DFT results

formula, symmetry, method, result
Sc1 Te4 Zr1, P2/m, r2SCAN+rVV10, mean interband ε2 from 800 to 2500 nm 9.7
Ca1 Ge3 Ir1, I4mm, DFT-r2SCAN, states at the Fermi level 0.32 per eV per atom
Mn1 Te2 Ti6, P-62m, DFT-r2SCAN, nearest neighbours (Ti–Mn) 2.46 Å; nearest neighbours (Ti–Te) 2.81 Å
C22H18Ag4N4O8, P-1, r2SCAN+rVV10, mean Bader charge (Ag) 0.69 e; mean Bader charge (C) 0.49 e; mean Bader charge (O) -1.25 e; mean Bader charge (N) -1.28 e; mean Bader charge (H) 0.08 e
Au3 I8 Pd1, C2/m, r2SCAN+rVV10, states at Fermi level with spin-orbit coupling 0.50 per eV per atom
Cd2 O7 V2, P-1, DFT-HSE06, computed band gap 4.2 eV
Cu1 Hg2 O6 Pt2, C2/m, DFT-r2SCAN, net magnetic moment 0.0 μB per atom
O12 P1 Rb1 S2 Sb2, P-1, DFT-r2SCAN, bulk modulus 29 GPa
Ba2 S8 Zr3, C2/m, r2SCAN+rVV10, mean electron effective mass 1.00 electron masses
Nb2 Ru3 Si2, R3m, DFT-r2SCAN, nearest neighbours (Nb–Ru) 2.52 Å; nearest neighbours (Ru–Si) 2.54 Å
Co1 Ir2 Sc3 Sn3, P-62m, DFT-r2SCAN, plasma frequency 2.78 eV; rms Fermi velocity 4.04 ×10⁵ m/s; resistivity times mean free path 28.2 ×10⁻¹⁶ Ω m²; lowest plasma frequency 2.13 eV; highest plasma frequency 3.76 eV; resistivity times mean free path along best axis 18.7 ×10⁻¹⁶ Ω m²
Ga2 Pd3 Sc1, P6_3/mmc, DFT-r2SCAN, field gradient Vzz (Sc) -1.81 ×10²¹ V/m²; field gradient's asymmetry (Sc) 0.00; quadrupole coupling size (Sc) 9.63 MHz; highest NQR line (Sc) 2.06 MHz; field gradient Vzz (Ga) 6.66 ×10²¹ V/m²; field gradient's asymmetry (Ga) 0.00